* zinc-blende ZnS (F-43m), Ti on Zn's site, net spin 1 μB at charge +1 and 2 μB at charge 0: HISS (remark: such values missed their lab check) vertical optical emission energy, conduction band to defect, charge +1 before capture 1.54 eV, vertical absorption energy for exciting an electron from the defect at charge 0 to the conduction band 2.43 eV, vertical PL energy, valence band hole captured by the defect at q = 0 1.49 eV, Franck-Condon photoionization energy for hole release from charge +1 2.38 eV
* isolated slab with 6 metal-atom layers built from bulk P21/c HfO₂ in the (001) orientation, 2×1 cell, bare, doped with 1 N for O and 1 F for O per 53 Å² cell, dopants in the second cation layer: one-shot HSE06 on r²SCAN+rVV10 orbitals and geometries (remark: the same calculation in r2SCAN+rVV10 missed its lab check) dopant segregation energy with respect to the film centre (negative if favourable) -0.036 eV per N
* hydroxylated α-cristobalite SiO₂(101) (single silanols, 4.9 OH/nm²), band of the O-H stretch of weakly hydrogen-bonded OH bonded to Si (the lower in wavenumber of 2 such; 2 modes per cell) at the reacting site before the step O-H* + SiMe3(NEt2) → O-SiMe2(NEt2)* + CH4, simulation cell of 1.6 nm²: DFT (PBEsol) (remark: not checked against measurements) IR intensity per cell with the field normal to the surface 28 km/mol
* VN (No. 187), Pdᵢ center: optB86b-vdW on r²SCAN geometries (remark: not checked against measurements; it pushes an atom of V off its site) Pd defect formation energy (reference: elemental bulk Pd) 12.94 eV
* niobium-doped 2H-MoTe₂ (P63/mmc) at a doping level of 2.6×10²⁰ atoms/cm³ (2% Mo-site substitution), non-SOC calculation, bulk layered phase, ordered array of charge-neutral dopants, undoped lattice constants from r2SCAN+rVV10: TASK on r²SCAN+rVV10 geometries (remark: not checked against measurements) host-core-aligned shift of the valence band maximum (VBM) with doping 0.033 eV, unfolded spectral weight of the valence band maximum 96 %, Nb share of the VB edge 2.5 %, change in CBM energy due to doping, with the host atom cores as reference 0.012 eV, Bloch character retained by the conduction band edge 99 %, Nb share of the CB edge 0.4 %
* Si(100) 2×1 with both atoms of every dimer bearing one Cl, etch step (*Si)2(*SiCl)SiCl + Br(g) → Si-Br-Si, with the radical bridging the two atoms whose bond has parted (Br• breaking the Si-Si dimer bond), cell area 1.18 nm²: HSE06-D3(BJ)//r²SCAN+rVV10 with a ωB97M-V cluster correction (remark: r2SCAN+rVV10 missed its lab check on barriers; a barrierless path may exist; other bonds change too; semilocal DFT tends to lower or remove radicals' barriers; the path was followed in a higher electronic state; the saddle covers only part of the step) Ea from the adsorbed state 0.26 eV
* Cl at an interstitial site in amorphous In-Zn oxide (In:Zn = 1:1 at. ratio), averaged over sites: HSE06 (relaxed in HSE06) + transition-state theory with r²SCAN prefactors (remark: a learned potential made the glass; not checked against measurements; a lower hop is often missed; one hop doesn't show how mobile it is) log₁₀(k/s⁻¹) for the lowest-barrier Cl hop to another site, q = -1, 100 °C -4.2, log₁₀(k/s⁻¹) for the lowest-barrier Cl hop to another site, q = -1, 250 °C 0.6, log₁₀(k/s⁻¹) for the lowest-barrier Cl hop to another site, q = -1, 400 °C 3.3
* RuCl₂(CO)₃* dissociation to RuCl(CO)₃* + Cl* on H/Ru(0001) with 9.8 H atoms/nm², A = 1.02 nm²: r²SCAN+rVV10//rev-vdW-DF2 (remark: the same calculation in rev-vdW-DF2 missed its lab check on clean surfaces' barriers) activation energy from the adsorbed reactant 0.07 eV, apparent activation barrier, referenced to the gas-phase reactant -4.04 eV, transition-state energy relative to that on the clean surface, both referenced to the gas phase 1.31 eV
* zinc-blende GaP (No. 216), Ti_Ga center, net spin moment: 0 μB for charge +1, 1 μB for charge 0: r2SCAN meta-GGA (remark: such energies were too low in their lab check) vertical optical emission energy, conduction band to defect, charge +1 before capture 1.16 eV, vertical absorption energy for exciting an electron from the defect at charge 0 to the conduction band 1.40 eV, vertical PL energy, valence band hole captured by the defect at q = 0 0.45 eV, Franck-Condon photoionization energy for hole release from charge +1 0.69 eV
* GaN(0001) with 3/4 ML OH and 1/4 ML H₂O on the Ga top layer, recoil ejection of H2O from the surface, 2.574 eV center-of-mass recoil of H₂O along the outward normal, with its O atom 0.52 Å below the highest atom and 1 O-Ga bond to the substrate, cell area 1.05 nm², T = 0 K, one trajectory: r²SCAN molecular dynamics (remark: may be off, as the trajectory didn't conserve energy well) largest slab-atom displacement at the moment the ejected H₂O comes clear 0.33 Å
* amorphous Si3N4 with 4.3 NH2 and 4.3 NH per nm², etch step (*N)Si(OH)3 + H2O(g) → *NH + Si(OH)4(g) (H2O breaking the last Si-N back bond, with a neighbouring group of the surface as the proton's relay; once the site has reacted with 2 H2O), at the Si that starts bonded to O at 1.63, O at 1.64, O at 1.64 and N at 1.71 Å, whose 1.71 Å bond breaks, 1.16 nm² cell: HSE06-D3(BJ)//r²SCAN+rVV10 (remark: not checked against measurements; one patch of a glass that a learned potential made; one site of one small amorphous model; the surface is metastable, as it has a lower form) energy change on adsorption of the intact reactant (negative if bound) -0.61 eV, reaction energy E_rxn (separated reactants to separated products, best of the sites sampled) 0.66 eV
* Au at the bcc-Mo Σ17 (530)[001] symmetric tilt grain boundary, A = 0.87 nm² per solute: DFT (PBEsol) (remark: only its sign in r2SCAN was checked against measurements) Rice-Wang change in cleavage work per impurity atom (negative when embrittling), impurity at its minimum-energy site on either cleaved surface -1.37 eV
* amorphous In-Ga-Zn-O (In:Ga:Zn = 1:1:2), O atom (bonded to 1 In and 2 Zn; 2.81 Å from the defect) at interstitial H (charge -1; as H on metal; nearest metals Zn at 1.7 Å, Ga at 1.7 Å, Zn at 2.6 Å, Ga at 3.2 Å and In at 3.3 Å): LAK on r²SCAN geometries (remark: such values missed their lab check; a learned potential made the glass; usually not the lowest form at this charge; includes a lasting rearrangement of the glass) nuclear quadrupole coupling constant C_Q of ¹⁷O -2.06 MHz
* surface reaction N₂H₄(ads) → 2 NH₂(ads) on Ir(211) with 1.6 preadsorbed Cp ligands per nm², A = 1.82 nm²: RPBE//rev-vdW-DF2 (remark: any barrier to entering the layer is left out) apparent activation barrier, referenced to the gas-phase reactant -0.62 eV
* reaction Co(O₂CH)₂(g) + e⁻ → Co(O₂CH)(g) + O₂CH⁻(g): CCSD(T)//ωB97X-D3(BJ) (remark: not checked against measurements) minimum energy thermochemically required for the reaction at 0 K 1.62 eV
* TaN (No. 189), Mn interstitial migration: RPBE on r²SCAN geometries (remark: not checked against measurements; may not be converged with the cell's size; a lower path may be missing) highest saddle-point energy along the Mn diffusion path relative to bulk Mn 7.94 eV